Calculated properties

Within harmonic phonons (r2SCAN+U, with PBEsol+U's Born charges), rhombohedral ErCu3FeTi3O12 (space group R-3) (element: Er) is found to have a r2SCAN+U rms vibrational amplitude of Er per Cartesian direction at 0 K of 0.0418 angstrom and a r2SCAN+U rms vibrational amplitude of Er per Cartesian direction at 298 K of 0.120 angstrom.